Formula & Space group & Case & Method & Density ρ [g/cm3] & Energy of cohesion [eV/atom] & Total DOS at the Fermi energy [per eV per atom] \\
\hline
Ta₁₈IrGe₁₁ & C2 & spin polarization neglected & DFT (r2SCAN) & 14.22 & 6.78 & 0.414 \\